Formula  Space group  System  Method  Electron affinity [eV]
tetragonal ordered In₀.₂₅Ga₀.₇₅N  I-42m, #121  (100) facet, thickness t = 4.6 Å  HISS  4.04